1. diamond-cubic Ge in Fd-3m, cubic, H_{i}-V_{Ge} associate, at the measured lattice, charge -2, spin 1/2, about Cs symmetry, nucleus: Ge with 4 Ge at 2.45 to 2.46 Å, 4.31 Å from the atom with the most spin, mean of 2 alike: DFT-HSE06 (remark: probably depends on the cell's size; sensitive to the k-mesh; the isotropic part lacks core polarization) germanium-73 hyperfine tensor eigenvalue closest to zero -2.93 MHz, intermediate-magnitude principal value of the ⁷³Ge hyperfine tensor -2.99 MHz, ⁷³Ge A-tensor eigenvalue of largest magnitude -6.11 MHz